Task: estimate the r2SCAN result for MgZn3SeTe3 (space group #156) (at 3 GPa).
Answer: hole eff. mass (directional harmonic avg.) 0.336 m₀

Task: estimate the r2SCAN result for calcium metavanadate (space group #12) (remark: doubtful).
Answer: hole eff. mass (directional harmonic avg.) 5.903 m₀

Q: What does revPBE give for Sr3MgPtO6 (space group R-3c) (+0.8% uniaxial strain along [1-100]) (remark: doubtful: the differences between the cells may be largely numerical noise or rounding)?
A: The hole eff. mass (directional harmonic avg.) is 1.769 m₀.

Task: estimate the PW91 result for RbAgSe (space group #139).
Answer: hole eff. mass (directional harmonic avg.) 1.109 m₀